1. C40 tungsten disilicide, neutral oxygen in an interstitial position, 27-atom simulation cell: DFT-PBEsol theoretical energy gap between occupied and unoccupied states 0.000 eV
2. orthorhombic SiGeO4 (No. 65), (010) facet, t_film = 6.2 Å: HSE06@PBE electron affinity χ 5.3 eV
3. tetragonal VTaC2 (No. 123): DFT-PBEsol mean atomic volume 10 Å3/atom
4. 3R-molybdenum(IV) sulfide (No. 160), 2D form, 2-layer: non-SCC DFTB+LJ (tight binding) theoretical E_gap 1.8 eV
5. tetragonal MoWPt3Au3 (No. 107): DFT-r2SCAN density of states within about 0.4 eV of the Fermi energy 1.412 states/eV per atom
6. HfTiN2 (P4/mmm), V substituting for Hf, 1 in 8: DFT-r2SCAN density of states within about 0.4 eV of the Fermi energy 0.390 states/eV per atom
7. wurtzite indium(III) phosphide (No. 186), (11-20) facet, t_film = 6.3 Å: DFT-PBE surface energy σ 0.6 J/m^2 [observed: InP (F-43m): surface energy = 0.86 J/m² (single crystal, (110) face, indentation bend fracture)]
8. MgCdIn4O8 (F-43m): SevenNet-l3i5 (machine-learned potential) G_VRH 49.34 GPa, VRH-averaged elastic modulus E 131.9 GPa, elastic stiffness constant C11 181.8 GPa, elastic stiffness constant C12 110.8 GPa, elastic stiffness constant C44 61.53 GPa
9. CuPt-ordered In2AsSb (R3m): DFT-PBE lattice parameter a 4.538 Å, cell length c 22.24 Å, ρ 5.355 g/cm^3, average nearest-neighbor distance 2.731 Å, closest atom–atom distance 2.679 Å
10. tetragonal tricobalt tetrasulfide (Co3S4) (No. 141): DFT-PBEsol density of states within about 0.4 eV of the Fermi energy 0.595 states/eV per atom
11. fcc nickel, silver on a lattice site, substituted fraction x = 1/27: RPBE (remark: doubtful: it includes the strain energy of another functional's geometry) energy of substitution 1.1 eV
12. monoclinic BaPb3S2O10 (No. 8): PW91 mean atomic volume 17 Å3/atom